{"formula": "shorted PbTiO3-based FeCAP (P4mm phase, (001) orientation) with Pt(001) electrodes", "case": "17 cation planes thick, ending in PbO, fcc Pt strained to fit the film, abrupt single-domain model, with Sr in place of all the outermost cations at its top interface, polarized toward the top interface, planes counted from the interface that the polarization points away from", "xc": "r2SCAN+rVV10", "remark": "not checked against measurements", "mean Bader charge per cation in cation plane 7 [e]": 1.43, "mean Bader charge per cation in cation plane 8 [e]": 2.31, "mean Bader charge per cation in cation plane 9 [e]": 1.43, "mean Bader charge per cation in cation plane 10 [e]": 2.31, "mean Bader charge per cation in cation plane 11 [e]": 1.43, "mean Bader charge per cation in cation plane 12 [e]": 2.31}
{"formula": "shorted BaTiO3-based FeCAP (P4mm phase, (001) orientation) with Al(001) electrodes", "case": "16 cation planes thick, ending in TiO2 below and BaO above, fcc Al strained to fit the film, abrupt single-domain model, polarized toward the top interface, polarity named as it started, planes counted from the interface that the polarization points away from", "xc": "r2SCAN+rVV10", "remark": "not checked against measurements; the film lost most of its polarization as it relaxed; an electrode reconstructed", "mean Bader charge per cation in cation plane 7 [e]": 2.26, "mean Bader charge per cation in cation plane 8 [e]": 1.55, "mean Bader charge per cation in cation plane 9 [e]": 2.25, "mean Bader charge per cation in cation plane 10 [e]": 1.55, "mean Bader charge per cation in cation plane 11 [e]": 2.26, "mean Bader charge per cation in cation plane 12 [e]": 1.56}
{"formula": "parallel-plate capacitor of wurtzite-type Al0.75Sc0.25N(0001) with both W(110) plates grounded", "case": "8 cation planes thick, ordered alloy with zigzag chains of the rarer cation, bcc W strained to fit the film, abrupt single-domain model, planes counted from the interface that the polarization points away from", "xc": "r2SCAN+rVV10", "remark": "not checked against measurements; the electrode is strained by up to 6.7%", "mean Bader charge per cation in cation plane 7 [e]": 2.26, "mean Bader charge per cation in cation plane 8 [e]": 2.10}
{"formula": "short-circuited thin-film capacitor of (001)-oriented P4mm PbZr0.5Ti0.5O3 contacted by the SrO planes of two SrMoO3(001) electrodes", "case": "17 cation planes thick, ending in (Zr,Ti)O2, ordered alloy, cubic perovskite SrMoO3 strained to fit the film, abrupt single-domain model, planes counted from the interface that the polarization points away from", "xc": "r2SCAN+rVV10", "remark": "not checked against measurements", "mean Bader charge per cation in cation plane 7 [e]": 2.47, "mean Bader charge per cation in cation plane 8 [e]": 1.40, "mean Bader charge per cation in cation plane 9 [e]": 2.47, "mean Bader charge per cation in cation plane 10 [e]": 1.40, "mean Bader charge per cation in cation plane 11 [e]": 2.47, "mean Bader charge per cation in cation plane 12 [e]": 1.40}
{"formula": "wurtzite-type AlN(0001) capacitor with N-terminated HfN(111) electrodes at zero bias", "case": "8 cation layers thick, HfN (NaCl structure) strained to the film's in-plane lattice, single-domain state, abrupt interfaces, layer 1 on the negative bound-charge side", "xc": "r2SCAN+rVV10", "remark": "not checked against measurements", "mean Bader charge per cation in cation plane 7 [e]": 2.40, "mean Bader charge per cation in cation plane 8 [e]": 2.40}
{"formula": "wurtzite ZnO(0001) sandwiched between short-circuited Ru(0001) electrodes", "case": "8 cation planes thick, hcp Ru strained to fit the film, abrupt single-domain model, planes counted from the interface that the polarization points away from", "xc": "r2SCAN+rVV10", "remark": "not checked against measurements", "mean Bader charge per cation in cation plane 7 [e]": 1.26, "mean Bader charge per cation in cation plane 8 [e]": 1.01}
{"formula": "short-circuited thin-film capacitor of (001)-oriented P4mm BaTiO3 contacted by the VO2 planes of two SrVO3(001) electrodes", "case": "17 cation planes thick, ending in BaO, cubic perovskite SrVO3 strained to fit the film, abrupt single-domain model, planes counted from the interface that the polarization points away from", "xc": "r2SCAN+rVV10", "remark": "not checked against measurements", "mean Bader charge per cation in cation plane 7 [e]": 1.56, "mean Bader charge per cation in cation plane 8 [e]": 2.30, "mean Bader charge per cation in cation plane 9 [e]": 1.56, "mean Bader charge per cation in cation plane 10 [e]": 2.30, "mean Bader charge per cation in cation plane 11 [e]": 1.56, "mean Bader charge per cation in cation plane 12 [e]": 2.30}
{"formula": "a shorted capacitor of wurtzite Al0.67Sc0.33N (0001) between Pt(111) electrodes", "case": "8 cation planes thick, ordered alloy with zigzag chains of the rarer cation, fcc Pt strained to fit the film, abrupt single-domain model, with 1/3 N added for each outermost cation at its top interface, polarized away from the top interface, planes counted from the interface that the polarization points away from", "xc": "r2SCAN+rVV10", "remark": "not checked against measurements", "mean Bader charge per cation in cation plane 7 [e]": 2.23, "mean Bader charge per cation in cation plane 8 [e]": 2.19}
{"formula": "shorted FeCAP made of (001)-oriented Pca21 Hf0.5Zr0.5O2 and W(110) electrodes", "case": "8 cation planes thick, ordered alloy, bcc W strained to fit the film, abrupt single-domain model, polarization counted from cubic fluorite, with 1/2 O removed for each outermost cation at its top interface, polarized toward the top interface, planes counted from the interface that the polarization points away from", "xc": "r2SCAN+rVV10", "remark": "not checked against measurements", "mean Bader charge per cation in cation plane 7 [e]": 2.65, "mean Bader charge per cation in cation plane 8 [e]": 2.09}
{"formula": "parallel-plate capacitor of wurtzite-type Al0.67Sc0.33N(0001) with both Al(111) plates grounded", "case": "8 cation planes thick, ordered alloy with zigzag chains of the rarer cation, fcc Al strained to fit the film, abrupt single-domain model, with 1 N added for each outermost cation at its top interface, polarized toward the top interface, planes counted from the interface that the polarization points away from", "xc": "r2SCAN+rVV10", "remark": "not checked against measurements; an electrode reconstructed", "mean Bader charge per cation in cation plane 7 [e]": 2.23, "mean Bader charge per cation in cation plane 8 [e]": 2.22}
{"formula": "a shorted capacitor of tetragonal (P4mm) BaTiO3 (001) between SrO-ended SrRuO3(001) electrodes", "case": "17 cation planes thick, ending in TiO2, cubic perovskite SrRuO3 strained to fit the film, abrupt single-domain model, with Hf in place of all the outermost cations at its top interface, polarized away from the top interface, planes counted from the interface that the polarization points away from", "xc": "r2SCAN+rVV10", "remark": "not checked against measurements", "mean Bader charge per cation in cation plane 7 [e]": 2.30, "mean Bader charge per cation in cation plane 8 [e]": 1.56, "mean Bader charge per cation in cation plane 9 [e]": 2.30, "mean Bader charge per cation in cation plane 10 [e]": 1.56, "mean Bader charge per cation in cation plane 11 [e]": 2.30, "mean Bader charge per cation in cation plane 12 [e]": 1.56}
{"formula": "a shorted capacitor of wurtzite AlN (0001) between LaO-ended LaNiO3(001) electrodes", "case": "8 cation planes thick, cubic perovskite LaNiO3 strained to fit the film, abrupt single-domain model, planes counted from the interface that the polarization points away from", "xc": "r2SCAN+rVV10", "remark": "not checked against measurements; an electrode reconstructed", "mean Bader charge per cation in cation plane 7 [e]": 2.40, "mean Bader charge per cation in cation plane 8 [e]": 2.38}
{"formula": "a shorted capacitor of polar (Pca21) Hf0.5Zr0.5O2 (001) between Mo(110) electrodes", "case": "8 cation planes thick, ordered alloy, at +1% biaxial strain, bcc Mo strained to fit the film, abrupt single-domain model, polarization counted from cubic fluorite, planes counted from the interface that the polarization points away from", "xc": "r2SCAN+rVV10", "remark": "not checked against measurements", "mean Bader charge per cation in cation plane 7 [e]": 2.66, "mean Bader charge per cation in cation plane 8 [e]": 2.28}
{"formula": "MFM capacitor at V = 0 (film: Pca21 Hf0.5Zr0.5O2 (001), both electrodes: TiN (111) with Ti termination)", "case": "8 cation planes thick, ordered alloy, rock-salt TiN strained to fit the film, abrupt single-domain model, polarization counted from cubic fluorite, polarized from bottom to top, with one O vacancy between cation planes 5 and 6 from the bottom, on a site that is fourfold in the bulk, one per 79 Å², neutral cell, planes counted from the interface that the polarization points away from", "xc": "r2SCAN+rVV10", "remark": "not checked against measurements; the film became distorted at an interface", "mean Bader charge per cation in cation plane 7 [e]": 2.53, "mean Bader charge per cation in cation plane 8 [e]": 1.96}
{"formula": "short-circuited thin-film capacitor of (001)-oriented P4mm BaTiO3 contacted by the NiO2 planes of two LaNiO3(001) electrodes", "case": "17 cation planes thick, ending in BaO, cubic perovskite LaNiO3 strained to fit the film, abrupt single-domain model, planes counted from the interface that the polarization points away from", "xc": "r2SCAN+rVV10", "remark": "not checked against measurements", "mean Bader charge per cation in cation plane 7 [e]": 1.56, "mean Bader charge per cation in cation plane 8 [e]": 2.30, "mean Bader charge per cation in cation plane 9 [e]": 1.56, "mean Bader charge per cation in cation plane 10 [e]": 2.30, "mean Bader charge per cation in cation plane 11 [e]": 1.56, "mean Bader charge per cation in cation plane 12 [e]": 2.30}
{"formula": "a shorted capacitor of wurtzite Al0.75Sc0.25N (0001) between Ti-ended TiB2(0001) electrodes", "case": "8 cation planes thick, ordered alloy with zigzag chains of the rarer cation, AlB2-type TiB2 strained to fit the film, abrupt single-domain model, planes counted from the interface that the polarization points away from", "xc": "r2SCAN+rVV10", "remark": "not checked against measurements; the electrode is strained by up to 6.8%", "mean Bader charge per cation in cation plane 7 [e]": 2.26, "mean Bader charge per cation in cation plane 8 [e]": 1.51}